Calculated properties

Formula, Space group, Method, Remark, Result
tetragonal AlGaZn, "I4mm, No. 107", r²SCAN, -, volume 16 Å3/atom
trigonal HfAgNaCl6, "P-31c, No. 163", r²SCAN+rVV10, -, volume 25 Å3/atom
Mn2ZrS4, P4122, r²SCAN, -, calculated minimum direct energy gap 0.77 eV
tetragonal BeLi2Br4, "I-42m, No. 121", r²SCAN+rVV10, -, ΔE(VB1–VB2) 0.06 eV
ThGeS4, I41/amd, r²SCAN+rVV10, -, energy above the convex hull 80 meV per atom; cohesive energy 5.07 eV per atom; crystal density 4.68 g/cm^3; ΔEf with SOC -1.284 eV per atom
monoclinic Pt2Te, "C2/m, No. 12", r²SCAN, -, platinum 5d density of states at the Fermi energy per eV per platinum atom 0.32; tellurium 5s density of states at the Fermi energy per eV per tellurium atom 0.060; tellurium 5p density of states at the Fermi energy per eV per tellurium atom 0.37
Ca2PdGa7, P-4m2, r²SCAN, -, mean Bader basin volume V_Bader of Ca 14.5 Å3; mean Bader basin volume V_Bader of Pd 22.5 Å3; mean Bader basin volume V_Bader of Ga 20.2 Å3
Rb2CoV2O7, P-421m, r²SCAN+U, -, first-neighbor distance r(V–O) 1.65 Å; first-neighbor distance r(Co–O) 1.96 Å; first-neighbor distance r(Rb–O) 2.84 Å
tetragonal Ga4Au3CuSr2, "P-4m2, No. 115", r²SCAN, -, formation enthalpy -0.6 eV per atom
orthorhombic HfGaCuSe3, "Cmcm, No. 63", r²SCAN, -, Se 4p PDOS per atom integrated over occupied states 4.6; barycentre of the filled part of the Se 4p band referenced to the valence band edge Ev -3.34 eV
hexagonal Cu2Ir3Sr, "P6/mmm, No. 191", r²SCAN, -, elastic tensor component C11 262 GPa; elastic tensor component C12 157 GPa; elastic tensor component C13 109 GPa; elastic tensor component C33 262 GPa; elastic tensor component C44 76.4 GPa
tetragonal TlPd5Sb, "P4/mmm, No. 123", r²SCAN, -, ⟨q_Bader⟩(Pd) -0.21 e; ⟨q_Bader⟩(Tl) 0.44 e; ⟨q_Bader⟩(Sb) 0.62 e
CsInF4·2H2O, C2/c, r²SCAN, -, mean Bader basin volume V_Bader of Cs 35.8 Å3; mean Bader basin volume V_Bader of In 11.4 Å3; mean Bader basin volume V_Bader of O 18.3 Å3; mean Bader basin volume V_Bader of H 1.4 Å3; mean Bader basin volume V_Bader of F 17.1 Å3
orthorhombic PuCdCsS3, "Cmcm, No. 63", r²SCAN+rVV10, -, CBM effective mass 4.10 m₀
monoclinic Co2TeSe3, "C2/m, No. 12", r²SCAN+rVV10, -, electric field gradient (EFG) Vzz at tellurium nuclei -10.0 ×10²¹ V/m²; tellurium electric field gradient (EFG) asymmetry parameter 0.87
orthorhombic CuMg2Ca2, "Ibam, No. 72", r²SCAN, elastically unstable, crystal density 2.39 g/cm^3
triclinic C29H33BNO2P, "P1, No. 1", r²SCAN+rVV10, -, bulk modulus B 11 GPa
monoclinic CoSc3Si3, "C2/m, No. 12", r²SCAN, -, elastic tensor component C11 234 GPa; elastic tensor component C12 71.3 GPa; elastic tensor component C13 50.0 GPa; elastic tensor component C22 213 GPa; elastic tensor component C23 67.4 GPa; elastic tensor component C33 230 GPa
tetragonal YbFr2I4, "I4/mmm, No. 139", r²SCAN + SOC, -, spin splitting of the valence band 0.00 meV; α (VB spin splitting) 0.00 eV Å; spin-splitting energy ΔE (CB) 0.00 meV; CB spin-splitting coefficient α 0.00 eV Å
tetragonal Ga2Ti, "I41/amd, No. 141", r²SCAN, -, bare Drude plasma energy 3.52 eV; smallest principal value of unscreened ħω_p 2.93 eV; lowest bulk plasmon energy 15.41 eV; opaque-surface solar absorptance α_sol 44 %; daylight transmission at 10 nm thickness 22 %; spectral extent of optical hyperbolicity 0.00 eV
Hf3Co6Ga2, Im-3m, r²SCAN, -, first-neighbor distance r(Co–Ga) 2.40 Å; first-neighbor distance r(Hf–Co) 2.64 Å
LiPm2FeO6, R-3, r²SCAN+U, -, CBM effective mass 3.20 m₀
orthorhombic BiInSc4O, "Cmcm, No. 63", r²SCAN, -, first-neighbor distance r(Sc–O) 2.17 Å; first-neighbor distance r(Sc–In) 2.99 Å; first-neighbor distance r(Sc–Bi) 3.02 Å
monoclinic SrK2Br2Cl2, "C2/m, No. 12", r²SCAN+rVV10, -, energy above the convex hull 50 meV per atom; cohesive energy 3.68 eV per atom; crystal density 3.00 g/cm^3
orthorhombic Cs3PSe4, "Pnma, No. 62", r²SCAN+rVV10, -, bulk modulus B 17 GPa
trigonal Sn2AuFe, "P-3m1, No. 164", r²SCAN, -, iron 3d density of states at the Fermi energy per eV per iron atom 0.66; gold 5d density of states at the Fermi energy per eV per gold atom 0.095; tin 5s density of states at the Fermi energy per eV per tin atom 0.049; tin 5p density of states at the Fermi energy per eV per tin atom 0.32
tetragonal GaZnCu2S4, "I-42m, No. 121", r²SCAN, -, spectral extent of optical hyperbolicity 0.06 eV; average interband dielectric loss factor ε″ over the 800–2500 nm band 3.3
rhombohedral AlZnMg6Ba2, "R-3m, No. 166", r²SCAN, -, Ba 5p PDOS per atom integrated over occupied states 6.0; occupied Ba 5p band centre relative to EF -14.40 eV; Zn 3d PDOS per atom integrated over occupied states 10; occupied Zn 3d band centre relative to EF -7.60 eV; Al 3p PDOS per atom integrated over occupied states 3.9; occupied Al 3p band centre relative to EF -1.85 eV
monoclinic Bi2O5P, "C2/c, No. 15", r²SCAN, -, energy above the convex hull 74 meV per atom; cohesive energy 4.54 eV per atom; crystal density 6.56 g/cm^3; ΔEf with SOC -1.672 eV per atom
monoclinic Rh4GeSi3, "Pm, No. 6", r²SCAN, -, reflectance (λ = 450 nm) 50 %; reflectance (λ = 550 nm) 46 %; reflectance (λ = 633 nm) 44 %; reflectance (λ = 650 nm) 43 %
A-site-ordered perovskite Ru4Cu3SrO12, -, r²SCAN, -, highest-frequency O NQR line 1.65 MHz
Tl2BaPaSe4, P2/m, r²SCAN+rVV10, -, total DOS at the Fermi energy calculated with SOC 0.39 per eV per atom